Computed values

According to DSH, a tungsten dopant on a titanium site (W$_{Ti}$) in n = 2 Ruddlesden–Popper Sr$_3$Ti$_2$O$_7$ (substitution level 1/4) (remark: doubtful: the moment doesn't fit the electron count, so bands are partly filled on this k-mesh) has a calculated largest gap near E$_F$ of 2.869 eV, a calculated HOMO-LUMO gap of 0.000 eV, a total spin moment m$_s$ of the cell of 1.499 Bohr magnetons and a highest spin magnetic moment among all atomic sites of 0.814 Bohr magnetons. In experiments on undoped Sr3Ti2O7 (layered perovskite, I4/mmm), the band gap is 3.2 eV.

At the PBEsol level, a tellurium dopant on a chlorine site (Te$_{Cl}$) in Rb$_2$GeCl$_4$Br$_2$ in I4/mmm, No. 139 (substitution level 1/16) shows a ΔE$_{sub}$ of 2.7 eV.

At the HSE06 level, Cu substituting for Co in Ca2CoC2N2 in C2/c (1 in 4) (remark: doubtful: it includes the strain energy of another functional's geometry) shows a ΔE$_{sub}$ of 1.2 eV.

At the HSE12s level, the (010) surface of FeIr5 in Cm (8.1 Å film) (remark: doubtful: it includes the strain energy of another functional's geometry) shows a surface energy γ of 2.9 J/m2.

At the PET-OMat-S (machine-learned potential) level, Zr$_{12}$AlIn$_5$N$_6$ in P$\bar{6}$2m, No. 189 shows a bulk modulus of 124 GPa.

At the HSEsol level, a CoPdNi$_4$(11$\bar{2}$0) slab in P3m1, No. 156 (t$_{film}$ = 7.6 Å) (remark: doubtful: the run may have ended in a false, metastable or unconverged electronic or spin state) shows an E$_{vac}$ − E$_F$ of 4.4 eV.

According to r2SCAN, BeZnSiGeAs$_4$ in I$\bar{4}$, No. 82 has an enthalpy of formation of -0.3 eV/atom.

At the r2SCAN+SOC level, a Ti$_4$W(010) slab in P2$_1$/m, No. 11 (t$_{film}$ = 9.1 Å) shows an E$_{vac}$ − E$_F$ of 4.4 eV.

According to r2SCAN+rVV10, a Ba$_2$PbF$_6$(001) slab in Immm, No. 71 (t$_{film}$ = 19.2 Å) has a calculated band-gap energy of 5.0 eV.

At the r2SCAN level, Hf$_2$Nb$_{16}$C$_{15}$ in P1, No. 1 (distant dopant pair) shows a DOS within ~0.4 eV of E$_F$ of 0.302 states/eV per atom.

According to LDA, HfZrCrMn$_3$ in R3m, No. 160 has a DOS within ~0.4 eV of E$_F$ of 1.199 states/eV per atom, a DOS spin polarization near E$_F$ of 11.16 % and a highest spin magnetic moment among all atomic sites of 0.595 Bohr magnetons.

At the HSE06 level, a neutral Sc vacancy in ScMoO4F in C2/m (28-atom cell, from the pure elements) shows a defect formation energy of 17.4 eV.